We ran rev-vdW-DF2 on HgSe2Zn in P-3m1 (remark: doubtful: the gap is so narrow that the bands may be inverted) and found that its me* is 0.06 m_e.
We ran GLLB-SC on Mg2O3Zn in P-3m1 (+0.8% strain applied along the [1-100] axis) and found that its me* is 0.39 m_e.
When BiC2Nb in P63mc is calculated with r2SCAN+D3(BJ)-ATM, the me* is 0.41 m_e.
When SnSi3O8 in Fmm2 is calculated with GGA-PBEsol, the me* is 0.88 m_e.
We ran GGA-PBEsol on half-Heusler GeHfPt and found that its me* is 0.99 m_e.
We ran GGA-PBEsol on HfNaO6ScTi in F-43m and found that its me* is 0.68 m_e.
When Al2BGaN4 in P3m1 is calculated with SCAN, the me* is 0.32 m_e.
We ran PBEsol+SOC on As2Mg4Se in P-6m2 and found that its me* is 0.11 m_e.
We ran GGA-PBE on MgO4SnZn2 in P-42m (-1.6% strain applied along the [001] axis) and found that its me* is 0.42 m_e.
When Li6AsO5Cl in F-43m is calculated with GGA-PBE, the me* is 0.57 m_e.
We ran rev-vdW-DF2 on Ge3Se3SnTe in Pm (remark: doubtful) and found that its me* is 0.38 m_e.
When NaSb in P21/c (-1.5% strain applied along the [100] axis) is calculated with GGA-PBE, the me* is 0.24 m_e.
We ran rev-vdW-DF2 on B5GaN4P2 in Cm and found that its me* is 0.89 m_e.
When rutile SnO2 in P42/mnm (+1.6% biaxial strain in the (001) plane) is calculated with PBE+D3(BJ), the me* is 0.17 m_e. Experimentally, unstrained SnO2 (P42/mnm) has an electron mass of 0.3 m_e (density-of-states).
We ran r2SCAN meta-GGA on BGa2InN4 in P3m1 (pressurized to 12 GPa) and found that its me* is 0.23 m_e.
We ran GGA-PBEsol on AlGa2InO6 in R3 (sheared by +1.12% between the [0001] and [11-20] axes) and found that its me* is 0.24 m_e.
When CGeNa4S6 in Cm is calculated with PBE+D3(BJ), the me* is 1.40 m_e.
We ran DFT-LDA on Al2BiO6Sc in I-42m (pressurized to 8 GPa) and found that its me* is 0.28 m_e.
We ran GGA-PBEsol on Sc2InAlN4 in C2/m (+1.6% uniaxial strain along [100]) (remark: doubtful) and found that its me* is 0.61 m_e.
When silicon(IV) oxide (SiO2) in I41/amd is calculated with SCAN, the me* is 0.42 m_e. Measurements on SiO2 (amorphous) find an electron mass of 0.5 m_e (film, tunnelling effective mass, thermally grown thin oxide, Fowler-Nordheim tunnelling).
We ran PBE+D3(BJ) on cubic lanthanum aluminium oxide and found that its me* is 0.57 m_e.
We ran GGA-PBEsol on Ca4O6Zr in R-3c (remark: doubtful) and found that its me* is 1.36 m_e.
We ran GGA-PBEsol on Al2GaInOS5 in P1 (-1.5% equibiaxial strain in (001)) and found that its me* is 0.21 m_e.
We ran MS2 on GeO8Si2Zr in Imm2 and found that its me* is 0.41 m_e.
We ran GGA-PBEsol on CrKO7P2 in C2 (remark: doubtful) and found that its me* is 2.38 m_e.
We ran r2SCAN+rVV10 on caesium hexafluoroarsenate (CsAsF6) in R-3 and found that its me* is 0.85 m_e.
When Cd6SeTe5 in P31m is calculated with GGA-PBE, the me* is 0.05 m_e.
When Bi3Ca2Mg4P in P3m1 is calculated with GGA-PBEsol (remark: doubtful), the me* is 0.08 m_e.
We ran GGA-PBEsol on CdZn3S2Se2 in P3m1 and found that its me* is 0.12 m_e.
When 2H-aluminum monophosphide (in the unit cell of GaP) is calculated with GGA-PBEsol, the me* is 0.32 m_e.
We ran PBEsol+D3 on GaIn2Se3 in C2/m and found that its me* is 0.18 m_e.
When anatase titanium(IV) oxide ((100) biaxial strain, ε∥ = +1.6%, ε⊥ = 0) is calculated with GGA-PBE, the me* is 0.63 m_e. Measurements on unstrained TiO2 (anatase, I41/amd) find an electron mass of 1 m_e (smallest effective mass, slightly oxygen-deficient).